Computed values

Within HISS, V_O near the a-La₂O₃/a-SiO₂ interface (2.4 Å into the amorphous La2O3 from interface 1, total charge 0, reaction: the O vacancy + H2 → 2 H on its cations) (remark: one path at one site in one model; a doubtful saddle; no saddle lies above both ends; a lower spin state wasn't relaxed; not checked against measurements) is found to have a transition-state energy, ETS, with the bare neutral site and H₂ in the gas phase as the energy zero of 0.22 eV.